Simulation summary

formula & case & method & remark & result \\
\hline
the reaction Si2H6* → 2 SiH3* on Ir(111) precovered with 3.1 acac per nm² & 1.61 nm² cell, acac: acetylacetonate & optB88-vdW//rev-vdW-DF2 & the same calculation in rev-vdW-DF2 missed its lab check on clean surfaces' barriers; a bond is so stretched that an adsorbate may be little more than its pieces; the layer rearranges into a higher form than its reference, and a lower one may exist; the layer has a lower arrangement that the search missed; the search may have missed a lower arrangement of the layer; the path may rise further; only an estimate, as no saddle converged & Ea,rev (from separately adsorbed products) 3.01 eV \\
the reaction HCOOH* → HCO* + OH* on Ru(10-15) precovered with 2.4 Me-amd per nm² & 1.69 nm² cell, Me-amd: N,N'-dimethylacetamidinate & r²SCAN+rVV10//rev-vdW-DF2 & the same calculation in rev-vdW-DF2 missed its lab check on clean surfaces' barriers; an adsorbed state may be short-lived & Ea,rev (from separately adsorbed products) 1.54 eV \\
formation of 2 NH2* from N2H4* on Mo(110) with acac preadsorbed at an areal density of 2.3 nm⁻² & 1.75 nm² cell, acac: acetylacetonate & optB88-vdW//rev-vdW-DF2 & the same calculation in rev-vdW-DF2 missed its lab check on clean surfaces' barriers; the layer rearranges into a lower form than its reference; the layer has a lower arrangement that the search missed & Ea,rev (from separately adsorbed products) 2.62 eV \\
reaction SiCl* → Cl* + Si* on Si-terminated NbSi2(10-12) precovered with 3.9 N per nm² & in-plane cell area 1.53 nm² & r²SCAN+rVV10//rev-vdW-DF2 & the same calculation in rev-vdW-DF2 missed its lab check on clean surfaces' barriers; the surface itself rearranges; the layer rearranges into a lower form than its reference; the layer has a lower arrangement that the search missed; the search may have missed a lower arrangement of the layer & Ea,rev (from separately adsorbed products) 0.51 eV \\
the reaction H2* + Cl* → HCl* + H* on Ru/Si-terminated CsCl-type RuSi(110) precovered with 8.2 Cl per nm² & 0.97 nm² cell & RPBE//rev-vdW-DF2 & the surface itself rearranges; the layer rearranges into a lower form than its reference; the layer has a lower arrangement that the search missed; the layer rearranges into a higher form than its reference, and a lower one may exist; the search may have missed a lower arrangement of the layer & Ea,rev (from separately adsorbed products) 1.57 eV \\
RhF(ads) → Rh(ads) + F(ads) on Zn-covered Rh(111) (11.9 Zn atoms/nm²) & in-plane cell area 1.01 nm² & rev-vdW-DF2 & this method missed its lab check on clean surfaces' barriers; the surface itself rearranges; the layer rearranges into a higher form than its reference, and a lower one may exist & Ea,rev (from separately adsorbed products) 0.29 eV \\
MoCl* → Mo* + Cl* bond scission on Si-terminated Mo3Si (110) pre-covered with 5.9 Si nm⁻² & in-plane cell area 1.35 nm² & r²SCAN+rVV10//rev-vdW-DF2 & the same calculation in rev-vdW-DF2 missed its lab check on clean surfaces' barriers; the surface itself rearranges; the products may have a lower form, or attract; the top lies below the separated reactants or products & Ea,rev (from separately adsorbed products) -0.22 eV \\
the reaction CH4* → CH3* + H* on Si-terminated IrSi(011) (axes b < a < c) precovered with 10.2 F per nm² & 1.57 nm² cell & RPBE//rev-vdW-DF2 & the surface itself rearranges; the layer rearranges into a lower form than its reference; an adsorbed state may be short-lived; the layer has a lower arrangement that the search missed; the search may have missed a lower arrangement of the layer; may include a further rebuilding of the surface; the products may have a lower form, or attract; a reactant or product has no intact minimum & Ea,rev (from separately adsorbed products) 0.25 eV \\
dissociation SiH3CH3* → SiH2CH3* + H* on the mixed Ni/Si-terminated NiSi(111) surface precovered with 1.9 dmap per nm² & 1.54 nm² cell, dmap: 1-dimethylamino-2-propoxide & optB88-vdW//rev-vdW-DF2 & the same calculation in rev-vdW-DF2 missed its lab check on clean surfaces' barriers; the layer rearranges into a lower form than its reference; the layer has a lower arrangement that the search missed; the saddle has no imaginary mode on a rigid slab; the barrier may be too low, as DFT didn't follow the whole path & Ea,rev (from separately adsorbed products) 1.27 eV \\
Si3H8* dissociation into SiH3SiH2SiH2* and H* on the Si-terminated (112) surface of tetragonal MoSi2 with 5.6 preadsorbed I atoms per nm² & in-plane cell area 1.24 nm² & rev-vdW-DF2 & this method missed its lab check on clean surfaces' barriers; the surface itself rearranges; the layer rearranges into a higher form than its reference, and a lower one may exist; the barrier may be far too high, as the path may not begin at the reactant's lowest pose; the search may have missed a lower arrangement of the layer & Ea,rev (from separately adsorbed products) 1.16 eV \\
the reaction SiH3Cl* → SiH3* + Cl* on Si-terminated MnP-type RhSi(011) (axes b < a < c) precovered with 12.6 Si per nm² & 1.58 nm² cell & RPBE//rev-vdW-DF2 & the surface itself rearranges; the search may have missed a lower arrangement of the layer & Ea,rev (from separately adsorbed products) 1.55 eV \\
SiH3Cl* → SiH3* + Cl* on Si-terminated PtSi(011) (b < a < c) with 15.8 Si nm⁻² preadsorbed & in-plane cell area 1.58 nm² & r²SCAN+rVV10//rev-vdW-DF2 & the same calculation in rev-vdW-DF2 missed its lab check on clean surfaces' barriers; the surface itself rearranges; the layer rearranges into a lower form than its reference; the search may have missed a lower arrangement of the layer & Ea,rev (from separately adsorbed products) 1.64 eV \\
reaction Si3H8* → SiH3SiHSiH3* + H* on Si-terminated CoSi2(111) precovered with 2.7 Me-amd per nm² & 1.49 nm² cell, Me-amd: N,N'-dimethylacetamidinate & r²SCAN+rVV10//rev-vdW-DF2 & the same calculation in rev-vdW-DF2 missed its lab check on clean surfaces' barriers; the layer rearranges into a lower form than its reference; the layer has a lower arrangement that the search missed; the surface itself rearranges; the layer rearranges into a higher form than its reference, and a lower one may exist & Ea,rev (from separately adsorbed products) 1.68 eV \\
the reaction Si3H8* → SiH3SiH2* + SiH3* on Si-terminated tetragonal WSi2(112) precovered with 4.8 CH3 per nm² & 1.24 nm² cell & rev-vdW-DF2 & this method missed its lab check on clean surfaces' barriers; the layer rearranges into a higher form than its reference, and a lower one may exist; the barrier may be too high, as the path starts above the reactants' lowest state; DFT didn't follow the whole path & Ea,rev (from separately adsorbed products) 1.22 eV \\
surface reaction Si3H8(ads) → SiH3SiHSiH3(ads) + H(ads) on Co/Si-terminated CoSi(100) initially covered with 8.5 Cl adatoms per nm² & in-plane cell area 1.17 nm² & RPBE//rev-vdW-DF2 & the surface itself rearranges; the layer rearranges into a higher form than its reference, and a lower one may exist; the barrier may be too low, as DFT didn't follow the whole path & Ea,rev (from separately adsorbed products) 0.78 eV; apparent activation energy relative to the gas-phase reactant 2.89 eV \\
the reaction Al(CH3)3* → Al(CH3)2* + CH3* on Al/Ni-terminated NiAl(110) precovered with 3.2 PF3 per nm² & 0.94 nm² cell & r²SCAN+rVV10//rev-vdW-DF2 & the same calculation in rev-vdW-DF2 missed its lab check on clean surfaces' barriers & Ea,rev (from separately adsorbed products) 0.52 eV; apparent activation energy relative to the gas-phase reactant -0.72 eV; change in apparent activation energy relative to the clean surface, both measured from the gas phase 0.30 eV \\
reaction CuCl* → Cu* + Cl* on Al-terminated θ-CuAl2(001) precovered with 19.2 H per nm² & in-plane cell area 1.46 nm² & optB88-vdW//rev-vdW-DF2 & the same calculation in rev-vdW-DF2 missed its lab check on clean surfaces' barriers; the surface itself rearranges; the barrier may be too high, as the path starts above the reactants' lowest state; the saddle has no imaginary mode on a rigid slab; the layer rearranges into a higher form than its reference, and a lower one may exist; the saddle is mainly another motion than the bond's breaking & Ea,rev (from separately adsorbed products) 0.60 eV \\
dissociation of adsorbed SiH3Cl into SiH2Cl* and H* on Si-terminated NiSi2(111) bearing 1.7 PF3 per nm² & in-plane cell area 1.15 nm² & r²SCAN+rVV10//rev-vdW-DF2 & the same calculation in rev-vdW-DF2 missed its lab check on clean surfaces' barriers; an adsorbed state may be short-lived & Ea,rev (from separately adsorbed products) 1.67 eV \\
the reaction SiH2Cl2* → SiH2Cl* + Cl* on Si-terminated C54-TiSi2(111) precovered with 10.3 CH3 per nm² & 1.36 nm² cell & RPBE//rev-vdW-DF2 & the surface itself rearranges; the layer rearranges into a higher form than its reference, and a lower one may exist; an adsorbed state may be short-lived; the layer has a lower arrangement that the search missed; the layer rearranges into a lower form than its reference; may include a further rebuilding of the surface; the barrier may be too low, as DFT didn't follow the whole path & Ea,rev (from separately adsorbed products) 1.43 eV \\
reaction Si3H8* → SiH3SiHSiH3* + H* on Ni-terminated δ-Ni2Si(100) (axes b < a < c) precovered with 2.9 PF3 per nm² & in-plane cell area 1.05 nm² & RPBE//rev-vdW-DF2 & the layer rearranges into a higher form than its reference, and a lower one may exist; an adsorbate has partly split & Ea,rev (from separately adsorbed products) 0.41 eV \\
AlH(CH3)2* → AlH(CH3)* + CH3* on RuAl(100) with Al termination and a CO precoverage of 11.2 per nm² & in-plane cell area 1.07 nm² & r²SCAN+rVV10//rev-vdW-DF2 & the same calculation in rev-vdW-DF2 missed its lab check on clean surfaces' barriers; the layer rearranges into a higher form than its reference, and a lower one may exist; an adsorbed state may be short-lived; the barrier may be too low, as DFT didn't follow the whole path & Ea,rev (from separately adsorbed products) 1.14 eV \\
reaction NH* → H* + N* on Al/Co-terminated CoAl(110) precovered with 6.6 Al(CH3) per nm² & in-plane cell area 0.91 nm² & optB88-vdW//rev-vdW-DF2 & the same calculation in rev-vdW-DF2 missed its lab check on clean surfaces' barriers; the barrier may be too high, as the path starts above the reactants' lowest state; the layer rearranges into a higher form than its reference, and a lower one may exist & Ea,rev (from separately adsorbed products) 1.52 eV; change in apparent activation energy relative to the clean surface, both measured from the gas phase 1.12 eV \\